First-principles data

crystal; system; functional; remark; result
hydroxylated (-111) surface of monoclinic ZrO₂, with 4.5 bridging OH groups per nm²; "reaction O-H* + Hf(NMe2)4 → O-Hf(NMe2)3* + HNMe2 (Hf(NMe2)4 = tetrakis(dimethylamido)hafnium) at a full inhibitor layer of butanethiol (bound by BuSH + OH* → C4H9S* + H2O; 3.0 per nm²), less one molecule per cell,, lateral cell area: 1.33 nm²"; rev-vdW-DF2//r2SCAN+rVV10; "not checked against measurements; an unconfirmed saddle"; "transition-state energy relative to the separated reactants -0.33 eV; reaction barrier from the adsorbed state 0.75 eV; increase in TS energy caused by the inhibitor, relative to the uninhibited surface, each at its best site 1.55 eV"
β-Si₃N₄(0001) surface terminated with 6.0 OH nm⁻² and 6.0 NH nm⁻²; reaction N-H* + Hf(NO3)4 → N-Hf(NO3)3* + HNO3, lateral cell area: 1.50 nm²; ωB97M-V//r2SCAN+rVV10; "r2SCAN+rVV10 missed its lab check on barriers; other bonds change too; the slab has a lower form"; transition-state energy relative to the separated reactants 0.66 eV